{"compound": "MoCuO₄-III", "space_group": "P1̄", "system": "(100) surface plane, 4.6 Å thick film", "method": "r2SCAN", "remark": "not the ground state", "magnetic moment [μ_B/atom]": 0.2}
{"compound": "Ni₄Pd₃Co", "space_group": "C2/m", "system": "Zn_Co defect, sublattice concentration 1/4", "method": "HSE03", "highest spin moment of any atom [Bohr magnetons]": 2.357}
{"compound": "Zn₂Cr₃HfN₂", "space_group": "Cm", "method": "HSE06", "magnetic moment [μ_B/atom]": 1.0}
{"compound": "ThNAt", "space_group": "P4/nmm", "system": "C substituting for N, 1 in 8", "method": "r2SCAN+D3(BJ)", "total spin magnetic moment of the cell [Bohr magnetons]": 1, "highest spin moment of any atom [Bohr magnetons]": 0.524}
{"compound": "RbMo3S3", "space_group": "P63/m", "method": "r2SCAN", "a [Å]": 9.097, "cell parameter along the c axis [Å]": 4.425, "measured": "a = 8.958 Å"}
{"compound": "Al₂Co₃Mo", "space_group": "P4/mmm", "method": "PBEsol", "remark": "without LO-TO splitting", "maximum zone-center phonon frequency (no LO-TO splitting) [1/cm]": 388}
{"compound": "Zn₆HfSc₂", "space_group": "P6/mmm", "method": "r2SCAN+SOC", "mean density of states in a window of roughly ±0.2 eV centred on EF [states/eV per atom]": 0.678}
{"compound": "Al₂AuZr₂", "space_group": "C2/m", "method": "PBEsol", "ΔEf [eV per atom]": -0.6}
{"compound": "AuPd₅", "space_group": "C2/m", "system": "(010) surface plane, 16.6 Å thick film", "method": "r2SCAN", "remark": "doubtful", "mean density of states in a window of roughly ±0.2 eV centred on EF [states/eV per atom]": 1.859}
{"compound": "RuTiBa₂O₆", "space_group": "Fm3̄m", "method": "SevenNet-0 (machine-learned potential)", "cell volume per atom [Å3/atom]": 13}
{"compound": "Ga₆NP₂As₃", "space_group": "C2", "method": "r2SCAN", "a [Å]": 5.411, "lattice parameter b [Å]": 16.08, "cell parameter along the c axis [Å]": 5.402}
{"compound": "NiCoPd₈Fe₆", "space_group": "Cmmm", "method": "PBEsol", "incompressibility [GPa]": 199}
{"compound": "GaSBr", "space_group": "Pmn2₁", "method": "M05-2X", "calculated maximum bandgap in the neighbourhood of the Fermi energy [eV]": 6.158, "calculated HOMO-LUMO energy gap ΔEHL [eV]": 6.158}
{"compound": "chalcopyrite SnCdAs₂", "system": "Pb_Sn defect, sublattice concentration 1/8", "method": "r2SCAN0", "remark": "doubtful: the run may have ended in a false, metastable or unconverged electronic or spin state", "calculated HOMO-LUMO energy gap ΔEHL [eV]": 0.076}
{"compound": "AlGa₃As₂Sb₂", "space_group": "Amm2", "method": "r2SCAN", "calculated maximum bandgap in the neighbourhood of the Fermi energy [eV]": 0.385, "calculated HOMO-LUMO energy gap ΔEHL [eV]": 0.385}
{"compound": "RhKRb₂Cl₆", "space_group": "P3̄m1", "system": "(112̄0) surface plane, 10.5 Å thick film", "method": "mTASK", "conduction band minimum below the vacuum level [eV]": 3.6}
{"compound": "GaPdBa", "system": "slab model of the (110) surface, about 10 Å thick, orientation given in the ordered crystal's axes, with lanthanum in place of the outermost barium", "method": "HSE06", "mean density of states in a window of roughly ±0.2 eV centred on EF [states/eV per atom]": 0.531}
{"compound": "In3Ga5Se4S4", "space_group": "P1", "system": "neutral Se vacancy (site 1 of 4), 32-atom cell, from the pure elements", "method": "SevenNet-0 (machine-learned potential)", "remark": "doubtful: it includes the strain energy of another functional's geometry", "defect formation energy [eV]": 1.5}
{"compound": "SnZrS₄", "space_group": "Pmc2₁", "method": "r2SCAN+D3(BJ)", "cell volume per atom [Å3/atom]": 23}
{"compound": "ZrTeHI", "system": "two-dimensional (2D) nanosheet", "method": "r2SCAN+rVV10", "remark": "doubtful", "conduction band minimum below the vacuum level [eV]": 2.8}
{"compound": "Zn₄Pd₂Ba₃", "space_group": "C2/m", "system": "(110) surface plane, 8.3 Å thick film", "method": "r2SCAN+SOC", "mean density of states in a window of roughly ±0.2 eV centred on EF [states/eV per atom]": 0.608}
{"compound": "Zr3Nb2N5", "space_group": "C2/m", "system": "neutral H interstitial, 30-atom cell, from the pure elements", "method": "PBEsol", "defect formation energy [eV]": 1.4}
{"compound": "W₃V₄", "space_group": "I4/mmm", "system": "(001) surface plane, 10.6 Å thick film", "method": "r2SCAN+SOC", "remark": "doubtful: it includes the strain energy of another functional's geometry", "E_surf [J m⁻²]": 4.0}
{"compound": "Nb8Pb", "space_group": "I4/mmm", "method": "HSE06", "calculated electronic band gap [eV]": 0.0}